With r2SCAN, we obtain for the Ca-Zn-Ga compound Ca₃Zn₃Ga in C2/m a reflectivity for light of wavelength 450 nm of 53 %, a reflectivity for light of wavelength 550 nm of 60 %, a reflectivity for light of wavelength 633 nm of 65 % and a reflectivity for light of wavelength 650 nm of 66 %.

With r2SCAN, we obtain for the Sc-Mg-Zn compound Sc₂MgZn₈ in Immm a reflectivity for light of wavelength 450 nm of 61 %, a reflectivity for light of wavelength 550 nm of 61 %, a reflectivity for light of wavelength 633 nm of 66 % and a reflectivity for light of wavelength 650 nm of 67 %.

With r2SCAN, we obtain for magnesium palladium iridium oxide (MgPdIr₂O₆) in Cmmm a reflectivity for light of wavelength 450 nm of 29 %, a reflectivity for light of wavelength 550 nm of 22 %, a reflectivity for light of wavelength 633 nm of 21 % and a reflectivity for light of wavelength 650 nm of 21 %.

With r2SCAN, we obtain for indium iridium oxide (In₈IrO₈) in Fm-3m a reflectivity for light of wavelength 450 nm of 27 %, a reflectivity for light of wavelength 550 nm of 19 %, a reflectivity for light of wavelength 633 nm of 15 % and a reflectivity for light of wavelength 650 nm of 16 %.

With r2SCAN, we obtain for Ge1 Nb2 Si1 V2 in P4mm a reflectivity for light of wavelength 450 nm of 53 %, a reflectivity for light of wavelength 550 nm of 55 %, a reflectivity for light of wavelength 633 nm of 54 % and a reflectivity for light of wavelength 650 nm of 54 %.

Calculations on Sc5Pd2Al4 in Pbam with r2SCAN yield a reflectivity for light of wavelength 450 nm of 52 %, a reflectivity for light of wavelength 550 nm of 56 %, a reflectivity for light of wavelength 633 nm of 55 % and a reflectivity for light of wavelength 650 nm of 56 %.

With r2SCAN, we obtain for Au6Zn2In in C2/m a reflectivity for light of wavelength 450 nm of 67 %, a reflectivity for light of wavelength 550 nm of 69 %, a reflectivity for light of wavelength 633 nm of 73 % and a reflectivity for light of wavelength 650 nm of 74 %.

With r2SCAN, we obtain for C2 Hf3 Sb2 Ti1 in P3m1 a reflectivity for light of wavelength 450 nm of 43 %, a reflectivity for light of wavelength 550 nm of 53 %, a reflectivity for light of wavelength 633 nm of 56 % and a reflectivity for light of wavelength 650 nm of 58 %.